formula; space group; system; theory; remark; ²⁹Si principal hyperfine coupling constant (smallest in magnitude) [MHz]; ²⁹Si principal hyperfine coupling constant (intermediate in magnitude) [MHz]; ²⁹Si principal hyperfine coupling constant of largest magnitude [MHz]
3C-silicon carbide; F-43m, #216; P(Si)-Va(Si) pair, 3C polytype, charge -1, spin 1, about Cs symmetry, nucleus: Si with 4 C at 1.82 to 1.91 Å, 1.82 Å from the atom with the most spin, mean of 2 alike; hybrid DFT (HSE06); the isotropic part lacks core polarization; 13.0; 13.1; 13.4